Simulation summary

When YNbO4 (P2/c) is calculated with PBEsol, the hole mass (harmonic mean over directions) is 1.701 m_e. We ran LDA on ordered In0.5Ga0.25Al0.25As0.5P0.5 (Pmm2) (SL with (m, n) = (1, 1)) and found that its hole mass (harmonic mean over directions) is 0.131 m_e. We ran r2SCAN on OsAsP (P2/m) (SL with (m, n) = (1, 1)) and found that its hole mass (harmonic mean over directions) is 0.316 m_e. When Zr2SnSiO8 (I-4m2) is calculated with PBE, the hole mass (harmonic mean over directions) is 3.472 m_e.